tetragonal BaTiO3 (space group P4mm), Cu on Ba's site / DD-RSH-CAM (remark: the perfect host is probably unstable at 0 K) / distance from the Cu atom to its nearest neighbour, O (charge +1): 1.84 Å / displacement of the Cu atom from the lattice site (charge +1): 1.52 Å / distance from the Cu atom to its nearest neighbour, O (charge 0): 1.95 Å / displacement of the Cu atom from the lattice site (charge 0): 1.38 Å / distance from the Cu atom to its nearest neighbour, O (charge -1): 2.21 Å / displacement of the Cu atom from the lattice site (charge -1): 0.93 Å
baddeleyite-type HfO$_{2}$, Cu$_{Hf}$ / DD-RSH-CAM / distance from the Cu atom to its nearest neighbour, O (charge -3): 2.06 Å / displacement of the Cu atom from the lattice site (charge -3): 0.26 Å